First-principles data

compound, symmetry, method, remark, result
IrGe2, Pnnm, HSE12s, without LO-TO splitting, highest phonon wavenumber at q = 0 (without LO–TO splitting) 281 cm-1
Cs2AgTlCl6, Fm-3m, r2SCANh, -, atomic volume 29.8 Å³ per atom